HSE06 predicts that Ag2ZnSiSeTe3 in Cm has a calculated band gap of 0.97 eV.